MgCdTe2 (Cm, no. 8), V_Cd, Wyckoff site 2a, x = 0.75, y = 0, z = 0.25; r2SCAN+rVV10 with HSE06 band edges; full width at half maximum of the emission band at 300 K for electron capture at charge -1: 0.34 eV
Lu2Ti4O11 (C2/c, no. 15), Al_Ti, on the 8f position with (x, y, z) = (0.03, 0.48, 0.4); r2SCAN with HSE06 band edges (remark: further charges may be stable); (0/+2) CTL above the VBM: 0.76 eV; (0/+2) CTL below the CBM: 4.05 eV; (−1/0) CTL above the VBM: 1.13 eV; (−1/0) CTL below the CBM: 3.67 eV
C (Fd-3m), P on C's site next to Sn on C's site; hybrid DFT (HSE06); pairing energy (P_C (q = +1) + Sn_C (q = 0) ⇌ (P_C–Sn_C) (q = +1), positive if bound): -2.58 eV
Rb2Li2SiO4 (P-1, no. 2), Mg_Li, Wyckoff position 2i (0.43, 0.19, 0.44), at the chemical potential limit that most favours the defect; r2SCAN with HSE06 band edges (remark: further charges may be stable); formation energy at the VBM for charge state +1: -2.71 eV; formation energy at the VBM for charge state -1: 8.45 eV